First-principles data

r2SCAN+U predicts that Na3Fe5O8 (P-4) has a calculated band gap of 1.46 eV.